Computed values

orthorhombic CaSnO₃(001) covered by Au(111), lattice match 2 | r²SCAN+rVV10 with HSE06 band edges (remark: this method failed a lab check: a barrier's change between two metals on one substrate) | n-type Schottky barrier: 1.37 eV | p-type Schottky barrier: 2.84 eV
HfW₂(110)/ZrCoBi(110) junction | r²SCAN+rVV10 | minimum interfacial distance: 2.26 Å | interface dipole (ID): -0.00213 eV